Compound; Space group; Method; ρ_calc [g/cc]; Mean nearest-neighbour (NN) spacing [Å]; Lattice parameter a [Å]; Lattice constant b [Å]; Unit-cell parameter c [Å]; Average distance from Cl to the nearest atom [Å]
Br2 Cl1 Cs2 I3 S1; Fmm2, No. 42; r2SCAN; 4.187; 2.873; 10.80; 11.34; 11.31; 2.413